First-principles data

* Cs2Cu2CrTe4 in C2/m: r2SCAN meta-GGA volumetric mass density 5.771 g/cm³, average nearest-neighbor distance 2.907 angstrom, length of lattice vector a 15.81 angstrom, unit-cell edge length b 4.148 angstrom, cell parameter along the c axis 8.833 angstrom, angle β between the conventional lattice vectors a and c 108.4 °
* Mg<sub>2</sub>ScWO<sub>6</sub> (magnesium scandium tungsten oxide) in R3, R3 order with 12% unlike pairs: r2SCAN meta-GGA volumetric mass density 5.329 g/cm³, average nearest-neighbor distance 1.942 angstrom, length of lattice vector a 5.230 angstrom, cell parameter along the c axis 29.48 angstrom